Computed values

GW (G0W0 from HSE06) predicts that Rb$_{2}$MgIBr$_{3}$ (space group Immm, no. 71) (at 4.5 GPa) has a calculated band gap of 6.3 eV.
rev-vdW-DF2 predicts that 3R-TaS$_{2}$ (-1% biaxial strain in the (0001) plane) has a calculated band gap of 0.0 eV.
r2SCAN predicts that MgCd2Hg2S5 (space group R3m) (at 6 GPa) has a calculated band gap of 1.0 eV.
HSE06 gives Mg2HgS2Te (space group Imm2) a calculated band gap of 1.8 eV.
LDA gives ZrPd$_{5}$In (space group P4/mmm, no. 123) a calculated band gap of 0.0 eV.
MGGAC predicts that In$_{2}$CO (space group R-3m, no. 166) has a calculated band gap of 0.0 eV.
r2SCAN gives ZrCoGe (space group Pnma, no. 62) (+2% uniaxial strain along [010], other dimensions held) a calculated band gap of 0.0 eV.
SOGGA predicts that V$_{3}$Al (space group Cmcm, no. 63) has a calculated band gap of 0.0 eV. In experiments on V3Al (A15, Pm-3n), the band gap is 0 eV (a metal, no gap).
r2SCAN predicts that InCuGa$_{2}$O$_{4}$ (space group P-6m2, no. 187) (remark: doubtful: the gap is so narrow that the bands may be crossed or inverted) has a calculated band gap of 0.1 eV.
HSE12s gives Ti$_{2}$FePd$_{9}$ (space group P4/mmm, no. 123) (+4.5% shear strain between [001] and [100]) a calculated band gap of 0.0 eV.
HSE06 predicts that Pb$_{3}$ZnSTe$_{3}$ (space group R3m, no. 160) has a calculated band gap of 1.3 eV.
HSE06 predicts that Sn$_{3}$CGe$_{2}$ (space group P-4m2, no. 115) (-0.75% uniaxial strain along [001]) has a calculated band gap of 0.0 eV.